Computed values

[PET-MAD-S 1.6 (machine-learned potential)] ReSeTe, two-dimensional crystal: average in-plane Young's modulus of the sheet = 4.36 N/m
[PBE+D3] ordered In0.5Ga0.5Se, two-dimensional crystal: average in-plane Young's modulus of the sheet = 57.43 N/m
[GGA-PBE] ZrSeTe, two-dimensional crystal (remark: doubtful: differences from other cells or methods may come from unequal k-meshes, smearings or other settings): average in-plane Young's modulus of the sheet = 45.61 N/m
[GGA-PBE] SnSSe, sheet: average in-plane Young's modulus of the sheet = 59.12 N/m
[GGA-PBE] TiSSe, two-dimensional crystal (remark: doubtful: differences from other cells or methods may come from unequal k-meshes, smearings or other settings): average in-plane Young's modulus of the sheet = 67.15 N/m
[GGA-PBE] TiSeTe, two-dimensional crystal (remark: doubtful: differences from other cells or methods may come from unequal k-meshes, smearings or other settings): average in-plane Young's modulus of the sheet = 49.51 N/m
[PET-MAD-S 1.6+D3(BJ) (machine-learned potential)] ScSbSe2Te, two-dimensional crystal: average in-plane Young's modulus of the sheet = 61.81 N/m
[rev-vdW-DF2] GeSb2SeTe3, two-dimensional crystal: average in-plane Young's modulus of the sheet = 75.28 N/m
[PET-MAD-S 1.6 (machine-learned potential)] WSeTe, sheet: average in-plane Young's modulus of the sheet = 80.31 N/m
[GGA-PBE] SiSe2 (silicon diselenide), two-dimensional crystal: average in-plane Young's modulus of the sheet = 88.09 N/m
[GGA-PBE] CdF2 (cadmium fluoride), two-dimensional crystal: average in-plane Young's modulus of the sheet = 37.39 N/m
[GGA-PBE] PbS (lead sulfide), two-dimensional crystal: average in-plane Young's modulus of the sheet = 50.56 N/m
[MACE-MPA-0 (machine-learned potential)] BiCl3 (bismuth chloride), two-dimensional crystal: average in-plane Young's modulus of the sheet = 8.10 N/m
[GGA-PBE] GeTe (germanium telluride), two-dimensional crystal: average in-plane Young's modulus of the sheet = 37.54 N/m
[GGA-PBE] SnSe (tin selenide), two-dimensional crystal: average in-plane Young's modulus of the sheet = 23.58 N/m
[r2SCAN meta-GGA] SnTeSe, sheet: average in-plane Young's modulus of the sheet = 46.14 N/m